Computed values

Formula, Space group, Functional, Reflectance (450 nm) [%], Reflectance (550 nm) [%], Reflectance (633 nm) [%], Reflectance (650 nm) [%]
MgHfZn4, P6/mmm, r²SCAN, 47, 54, 52, 50
La2Pt2Cu, C2/m, r²SCAN, 45, 45, 49, 50
Ta5W4Cu, P4/mmm, r²SCAN, 51, 52, 55, 57
CaPt6CuB2, P6/mmm, r²SCAN, 57, 61, 62, 63
ScPtAg2, I4/mmm, r²SCAN, 51, 49, 50, 50
CaCo2P2, I4/mmm, r²SCAN, 41, 45, 47, 45
Ta5Cr4Ru, P4/mmm, r²SCAN, 55, 54, 54, 54
BaAg4In2, I4/mcm, r²SCAN, 58, 57, 51, 51
Ni5Si2, Cccm, r²SCAN, 49, 59, 59, 59
ZrNiPdAl, P-3m1, r²SCAN, 47, 45, 40, 40
HfTi2Mn, Immm, r²SCAN, 59, 57, 57, 57
Cu5Au6As, Immm, r²SCAN, 56, 64, 68, 69
Ca4Mg3Zn2, C2/m, r²SCAN, 67, 74, 75, 75
Ir4PdGa5, P4/mmm, r²SCAN, 41, 48, 53, 54
HoRuSi, Pnma, r²SCAN, 45, 46, 50, 50
YSc2In, Immm, r²SCAN, 48, 52, 51, 52